At the HSE06@PBE level, a sheet of SnZnTe2 (-1.5% biaxial strain in its plane) (remark: doubtful) shows a valence band maximum below the vacuum level of 5.91 eV. According to PBEsol, a free-standing 2D crystal of HfS$_2$ has a valence band maximum below the vacuum level of 6.23 eV. According to LDA+U, a free-standing 2D crystal of NiClI (remark: doubtful) has a valence band maximum below the vacuum level of 5.32 eV. According to r2SCAN, a free-standing 2D crystal of GeSc$_2$S$_4$ (remark: doubtful) has a valence band maximum below the vacuum level of 6.47 eV.